Computed values

Calculations on YSiO₃F (P-62c, No. 190) with DFT-r2SCAN yield a magnetic moment of 0.00 μB per atom.
With DFT-r2SCAN, we obtain for Na4IrO5 (I4) an E_form of -1.40 eV per atom.
Calculations on Sc₆B₈NF (R3m, No. 160) with DFT-r2SCAN yield a volumetric mass density of 3.73 g/cm3, a cohesive energy (E_coh) of 6.22 eV per atom and a N(EF) of 0.304 per eV per atom.
With DFT-r2SCAN, we obtain for ordered Ta₀.₇₅Nb₀.₂₅Re (I4/mmm, No. 139) a mean atomic volume of 16.2 Å3/atom.
With DFT-HSE06, we obtain for Sr₃La₂Te₂O₁₂ (P2₁/c, No. 14) a calculated VBM–CBM gap of 5.12 eV.
Calculations on BaTiO3 (P-1) with HSEsol yield an E_form of -3.25 eV per atom. As measured, BaTiO3 (P4mm) has a formation enthalpy of -1659.8 kJ/mol, or -3.4405 eV/atom (298 K).
Calculations on the (021) surface of NaNi2CoO4 (Cmmm) with DFT-r2SCAN yield a r2SCAN molecular adsorption energy of H₂ of -0.10 eV.
Calculations on Pt2Nb14N13 (R3m) with DFT-r2SCAN yield a volumetric mass density of 9.39 g/cm3, an energy above the lowest-energy combination of other phases of 46 meV/atom, a cohesive energy (E_coh) of 6.88 eV per atom and a N(EF) of 0.15 per eV per atom.
With DFT-r2SCAN, we obtain for GeMo₂O₆ (Pbcn, No. 60) a modulus of rigidity (G) of 132 GPa and a modulus of elasticity in tension of 337 GPa.
Calculations on K₄Pd₃S₂ (P-3m1, No. 164) with DFT-r2SCAN yield a compression modulus of 28 GPa.
With r2SCAN+rVV10, we obtain for SnOF2 (Cmcm) an E_form of -2.39 eV per atom.
Calculations on BiTi₆S₁₃Cl (R3, No. 146) with optB88-vdW yield an E_form of -1.27 eV per atom.
Calculations on K13Sc24S40 (R-3m) with r2SCAN+rVV10 yield a mean atomic volume of 22.3 Å3/atom.
Calculations on Co₂Ge₃ (P-3m1, No. 164) with DFT-r2SCAN (remark: the magnetic order is undecided) yield a maximum local magnetic moment of 0.07 μ_B, a saturation magnetic polarisation Js of 0.02 T, a magnitude of the spin polarisation P at the Fermi energy of 19 % and a magnetic energy difference ΔE = E_other − EFM (lowest-energy other order) of 0.0 meV per magnetic atom.
With DFT-r2SCAN, we obtain for Ni₃Be₂ (P4/mmm, No. 123) an E_form of -0.35 eV per atom.
With r2SCANh, we obtain for Ni₃MnO₄ (I4/mmm, No. 139) a mean atomic volume of 9.4 Å3/atom.